DFT results

Crystal & Space group & System & Method & Remark & Result \\
\hline
gaseous SbCl4⁻ & - & singlet, anion of: antimony tetrachloride & ωB97X-D3(BJ) & - & min. Sb-Cl distance (centre to ligand) 2.356 Å; longest Sb–Cl distance from the central atom to a ligand 2.549 Å; smallest ∠(Cl–Sb–Cl) 89 °; largest chlorine–antimony–chlorine bond angle 177 ° \\
clean (100)-oriented TiC surface & - & reaction MoF6 → MoF4* + F* + F* (in which further bonds part too), surface cell area 1.21 nm², p = 10 Pa & transition-state theory on r2SCAN+rVV10 & this method missed its lab check on sticking probabilities; a lower path may exist; other bonds change too; the saddle covers only part of the step; the saddle may be that of another motion & base-10 logarithm of the reverse rate coefficient in s⁻¹ at 250 °C 8.2; log10 of the reaction probability per impingement at T = 250 °C 0.0 \\
a-InGaZnO (In:Ga:Zn = 2:2:1) & - & O atom (of a hydroxyl; neighbours In at 2.12 Å (which has 6 O), In at 2.25 Å (4 O), In at 2.43 Å (6 O); H at 0.969 Å; 0.97 Å from the defect) at interstitial H (charge -1; as a hydroxyl; nearest metals Ga at 2.7 Å, In at 2.7 Å, In at 2.8 Å, In at 2.9 Å and In at 3.1 Å) & r2SCAN & not checked against measurements; a learned potential made the glass; metals trap two of the electrons, and in HSE06 such forms are almost never as stable as charge +1; without the cell's charged background, about 0.2 eV higher per unit of positive charge; with the core hole its sign may differ & initial-state contribution to the O 1s binding energy shift from the average over O atoms in the defect-free film 0.20 eV; O 1s BE shift (initial state only, same atom, defective minus pristine) 0.63 eV \\
gas-phase dissociative ionization e⁻ + GaMe3(PMe3) → GaMe3⁺ + PMe3 + 2 e⁻ & - & - & ωB97M-V//ωB97X-D3(BJ) & not checked against measurements & E$_{th}$ (thermochemical, 0 K) 9.29 eV \\
alpha-Ga2O3 & R-3c & Bi on Ga's site, in the growth that favours it most, with chemical potentials relative to the elements of -1.81 eV for Bi and -3.53 eV for Ga & r2SCAN with HSE06 band edges & not checked against measurements & E$_{form}$ at the VBM (q = +2) -2.16 eV; E$_{form}$ at the VBM (q = +1) 0.08 eV; E$_{form}$ at the VBM (q = 0) 2.54 eV; E$_{form}$ (E$_{F}$ at midgap) 2.40 eV \\
gas-phase dissociative ionization e⁻ + RhCp(CO)(NCMe) → RhCp(CO) + MeCN⁺ + 2 e⁻ & - & NCMe: acetonitrile & r2SCAN-D4//ωB97X-D3(BJ) & not checked against measurements; a ground state's spin is unsure & E$_{th}$ (thermochemical, 0 K) 13.19 eV \\
planar-constrained hexagonal h-AlN with 16.7% of the cations replaced by Ca and 16.7% by Zr & - & 0 GPa, Al$_{32}$Ca$_{8}$Zr$_{8}$N$_{48}$ quasirandom supercell, single configuration & r2SCAN+rVV10 & - & Q$_{Bader}$(Al), mean 2.50 e; Q$_{Bader}$(Ca), mean 1.40 e; Q$_{Bader}$(Zr), mean 2.30 e; Q$_{Bader}$(N), mean -2.28 e \\
amorphous InGaZnO4 (cooled at 3 K/ps) & - & Ga atom (bonded to 4 O at 1.82 to 1.86 Å), defect-free, quenched sample 4 & HSE06 on r2SCAN geometries & such values missed their lab check; a learned potential made the glass; the sign means little, as η is near 1 & ⁷¹Ga quadrupole coupling C_Q (eQV_zz/h) -15.0 MHz \\